Formula & Symmetry & Case & Theory & Remark & r²SCAN co-adsorption energy of adjacent H$_{2}$O fragments [eV] \\
\hline
HfTiB4 & P6/mmm & (0001) surface & r²SCAN & on the Hf side of (0001), next to Hf & -3.93 \\